First-principles data

Q: What does DD-PBE0 on HSE06 geometries give for the (Li<sub>Mg</sub> + N<sub>O</sub>) complex in rock-salt MgO (charge 0, spin 1, about C2v symmetry, nucleus: O with 5 Mg at 2.06 to 2.09 Å and 1 Li at 2.16 Å, 2.98 Å from the atom with the most spin, mean of 4 alike)?
A: The isotropic ¹⁷O hyperfine constant A<sub>iso</sub> is -2.94 MHz, the ¹⁷O dipolar hyperfine coupling T (A∥ = a<sub>iso</sub> + 2T) is -2.62 MHz, the oxygen-17 quadrupole coupling constant (QCC) is -0.45 MHz and the net spin within the atom's Voronoi cell is 0.026 electrons.

Q: What does DD-PBE0 on HSE06 geometries give for the Co<sub>Hf</sub> defect in HfZrO<sub>4</sub> in Pc (polar orthorhombic phase, Hf and Zr in alternate (001) planes, charge +1, spin 1, about C1 symmetry, nucleus: O with 1 Co at 1.89 Å, 1 Zr at 2.48 Å and 1 Hf at 2.55 Å, 1.89 Å from the atom with the most spin) (remark: a lower, rearranged state exists; the ground state is unsure)?
A: The isotropic ¹⁷O hyperfine constant A<sub>iso</sub> is -27.2 MHz, the ¹⁷O dipolar hyperfine coupling T (A∥ = a<sub>iso</sub> + 2T) is -62.3 MHz, the oxygen-17 quadrupole coupling constant (QCC) is -12.1 MHz and the net spin within the atom's Voronoi cell is 0.854 electrons.